Computed values

amorphous InGaZnO4, O atom (bonded to 1 Ga and 2 Zn; 2.49 Å from the defect) at an O vacancy holding one H (charge +1; as H on metal; the missing O was bonded to 2 Ga and 2 Zn; nearest metals Zn at 1.7 Å, Ga at 1.7 Å, Ga at 2.3 Å, Zn at 2.6 Å and Zn at 3.6 Å) by LAK on r²SCAN geometries (remark: such values missed their lab check; a learned potential made the glass) => nuclear quadrupole coupling constant C_Q of ¹⁷O 4.08 MHz
amorphous Ga2O3, O atom (bonded to 3 Ga at 1.87 to 1.93 Å) (the higher in coupling of 2 such), defect-free, quenched sample 1 by LAK on r²SCAN geometries (remark: such values missed their lab check; a learned potential made the glass) => nuclear quadrupole coupling constant C_Q of ¹⁷O 6.32 MHz
amorphous 1:3:6 indium-gallium-zinc oxide, O atom (bonded to 1 In and 3 Zn; 3.74 Å from the defect) at an O vacancy (charge 0; the missing O was bonded to 1 In, 2 Ga and 1 Zn; nearest metals Ga at 1.7 Å, Ga at 1.7 Å, Zn at 1.8 Å, In at 2.7 Å and Ga at 3.2 Å) by HSE06 on r²SCAN geometries (remark: such values missed their lab check; a learned potential made the glass) => nuclear quadrupole coupling constant C_Q of ¹⁷O 1.78 MHz
amorphous 3:1:2 indium-gallium-zinc oxide, O atom (bonded to 1 In and 2 Ga; 2.56 Å from the defect) at an O vacancy holding two H (charge 0; as two H on metals; the missing O was bonded to 2 In and 1 Ga; nearest metals Ga at 1.8 Å, In at 2.1 Å, In at 2.4 Å, Ga at 3.4 Å and Zn at 3.5 Å) by r²SCAN (remark: such values missed their lab check; a learned potential made the glass) => nuclear quadrupole coupling constant C_Q of ¹⁷O 5.42 MHz, ηQ 0.23
amorphous InGaO_x (In/Ga = 3/1), O atom (bonded to 4 In at 2.07 to 2.43 Å), quenched, defect-free, sample ID 3 by LAK on r²SCAN geometries (remark: such values missed their lab check; a learned potential made the glass) => nuclear quadrupole coupling constant C_Q of ¹⁷O -2.24 MHz
amorphous 2:2:1 indium-gallium-zinc oxide, O atom (bonded to 1 In and 2 Ga at 1.85 to 2.15 Å), quenched, defect-free, sample ID 3 by LAK on r²SCAN geometries (remark: such values missed their lab check; a learned potential made the glass) => nuclear quadrupole coupling constant C_Q of ¹⁷O 3.84 MHz